Calculations on the reaction Si-C + H2O → Si-OH + H-C of one molecule with one Si-C bond in hydrogen-free silicon oxycarbide glass with 9 atomic percent carbon (simulated as Si$_{42}$C$_{10}$O$_{64}$) (cleavage of one 2.05 Å bond chosen for a low-lying transition state, between an attacked Si bonded to 2 O and 2 C and a leaving C bonded to 4 Si at 100°, 101° and 113° to the cleaved bond) with PBE0-D3(BJ) on r²SCAN+rVV10 geometries (remark: barely checked against measurements; the glass is a bond-switching model; probably about 0.2 eV too low, to judge by coupled cluster on molecules) yield a saddle-point energy (isolated molecule + pristine glass taken as zero) of 0.40 eV and a reaction barrier measured from the molecule's most stable state beside the bond of 0.76 eV. Calculations on the reaction O-[C3H9Si]* + AlEt3 → O-AlEt2* + [C3H9Si]Et (AlEt3 = triethylaluminium) at a full inhibitor layer of (dimethylamino)trimethylsilane (bound by SiMe3(NMe2) + H* → SiC3H9* + C2H7N; 2.8 per nm²), less one molecule per cell, on a-SiO$_2$ (4.1 OH/nm²) (1.45 nm² supercell) with HSE06-D3(BJ)//r²SCAN+rVV10 (remark: not checked against measurements; one patch of a glass that a learned potential made; the slab has a lower form) yield a transition-state level, with the zero of energy at the separated reactants of 1.32 eV, an E$_a$ from the adsorbed state of 2.39 eV, an energy of the adsorbed products relative to the separated reactants of -1.38 eV and an overall reaction energy, separated reactants to separated products of -1.03 eV.